DFT results

Ni$_{9}$Al$_{2}$Si (P4/mmm), P = 3 GPa by DFT-PBEsol → volume 10.6 Å³/atom
Ag$_{2}$CuAl$_{4}$ (R3m), under biaxial strain of -1% in the (0001) plane by DFT (r2SCAN) → strain normal to the (0001) plane 0.662 %
C$_{13}$H$_{9}$BrN$_{2}$O$_{2}$Te (P2$_{1}$/c) by optPBE-vdW → electron effective mass 3.33 m_e
CsGeBiI$_{6}$ (P312) by DFT (r2SCAN) → volume 51.5 Å³/atom
Co5Cu (P2/m), +1.5% biaxial strain in the (010) plane by PET-OMat-S (machine-learned potential) → volume 11.2 Å³/atom
TaPd$_{6}$Sb (P4/mmm) by MACE-MPA-0 (machine-learned potential) → elastic constant C44 49.90 GPa, Poisson's ratio (Hill average) 0.346, longitudinal speed of sound in a polycrystal 4.292 km/s, transverse speed of sound in a polycrystal 2.081 km/s, elastic Debye temperature 274.9 K
Ni$_{7}$Pd$_{2}$ (P-31m) by EAM (force field) → lowest optical phonon at the zone centre (negative if imaginary) 91.13 cm⁻¹
Mn$_{6}$NiBi$_{2}$ (P-62m) by DFT-PBEsol (remark: not the ground state) → volume 16.2 Å³/atom